With r²SCAN, we obtain for YPd$_2$Sn$_2$ (P4/nmm, no. 129) an Y 4d projected DOS at the Fermi level (states/eV per Y atom) of 0.82, a Pd 4d projected DOS at the Fermi level (states/eV per Pd atom) of 0.27, a Sn 5s projected DOS at the Fermi level (states/eV per Sn atom) of 0.060 and a Sn 5p projected DOS at the Fermi level (states/eV per Sn atom) of 0.42.
With r²SCAN, we obtain for Pd$_4$Cu$_4$Ag (P-1, no. 2) a Pd 4d projected DOS at the Fermi level (states/eV per Pd atom) of 0.33, a Cu 3d projected DOS at the Fermi level (states/eV per Cu atom) of 0.11 and an Ag 4d projected DOS at the Fermi level (states/eV per Ag atom) of 0.053.
With r²SCAN, we obtain for Cu$_2$Si (Cmcm, no. 63) a Cu 3d projected DOS at the Fermi level (states/eV per Cu atom) of 0.062 and a Si 3p projected DOS at the Fermi level (states/eV per Si atom) of 0.22.
With r²SCAN, we obtain for ScMnIn$_5$ (P4/mmm, no. 123) a Sc 3d projected DOS at the Fermi level (states/eV per Sc atom) of 0.60, a Mn 3d projected DOS at the Fermi level (states/eV per Mn atom) of 0.62, an In 5s projected DOS at the Fermi level (states/eV per In atom) of 0.063 and an In 5p projected DOS at the Fermi level (states/eV per In atom) of 0.24.
With r²SCAN, we obtain for AlB2-type TaB2 (P6/mmm) a Ta 5d projected DOS at the Fermi level (states/eV per Ta atom) of 0.63 and a B 2p projected DOS at the Fermi level (states/eV per B atom) of 0.13.
With r²SCAN, we obtain for MnRh$_7$ (Fm-3m, no. 225) a Mn 3d projected DOS at the Fermi level (states/eV per Mn atom) of 0.50 and a Rh 4d projected DOS at the Fermi level (states/eV per Rh atom) of 1.07.
With r²SCAN, we obtain for YFeGe (I4/mmm, no. 139) an Y 4d projected DOS at the Fermi level (states/eV per Y atom) of 0.55, a Fe 3d projected DOS at the Fermi level (states/eV per Fe atom) of 0.85, a Ge 4s projected DOS at the Fermi level (states/eV per Ge atom) of 0.008 and a Ge 4p projected DOS at the Fermi level (states/eV per Ge atom) of 0.12.
Calculations on Fe5Co6Zn (Immm) with r²SCAN yield a Fe 3d projected DOS at the Fermi level (states/eV per Fe atom) of 0.055, a Co 3d projected DOS at the Fermi level (states/eV per Co atom) of 0.087 and a Zn 3d projected DOS at the Fermi level (states/eV per Zn atom) of 0.006.
With r2SCAN+U, we obtain for Cr$_6$O$_{11}$ (P-1, no. 2) a Cr 3d projected DOS at the Fermi level (states/eV per Cr atom) of 0.37 and an O 2p projected DOS at the Fermi level (states/eV per O atom) of 0.21.
Calculations on BaIn$_3$ (Cmcm, no. 63) with r²SCAN yield a Ba 5d projected DOS at the Fermi level (states/eV per Ba atom) of 0.48, an In 5s projected DOS at the Fermi level (states/eV per In atom) of 0.066 and an In 5p projected DOS at the Fermi level (states/eV per In atom) of 0.25.
With r²SCAN, we obtain for ScNi2Al3 (P6/mmm) a Sc 3d projected DOS at the Fermi level (states/eV per Sc atom) of 0.75, a Ni 3d projected DOS at the Fermi level (states/eV per Ni atom) of 0.31 and an Al 3p projected DOS at the Fermi level (states/eV per Al atom) of 0.21.
With r2SCAN+rVV10, we obtain for Rb$_2$U$_2$ZrS$_6$ (C2/m, no. 12) a U 6d projected DOS at the Fermi level (states/eV per U atom) of 0.059, a U 5f projected DOS at the Fermi level (states/eV per U atom) of 0.48, a Zr 4d projected DOS at the Fermi level (states/eV per Zr atom) of 0.099 and a S 3p projected DOS at the Fermi level (states/eV per S atom) of 0.027.